* La2NBi, (100) film, about 7 Å thick, with Y for the outermost La: HISS calculated E_gap 0.0 eV
* Al4As3Sb in I212121, Sn at the Sb position (Sn_{Sb}), 1-in-4 replacement: DFT-PBEsol (remark: doubtful) total magnetic moment per cell 0.174 μ_B, maximum local spin moment 0.031 μ_B
* BaRhCu2 in R3m, Sr at the Ba position (Sr_{Ba}), 1-in-8 replacement: SevenNet-l3i5 (machine-learned potential) substitution energy E_sub -0.1 eV
* LaPd4ZnAl2 in R-3m, neutral Zn-on-Al antisite defect (Zn_{Al}), 32-site supercell, all Δμ = 0 relative to the elemental phases: mBEEF (remark: doubtful: it includes the strain energy of another functional's geometry) E_form 1.0 eV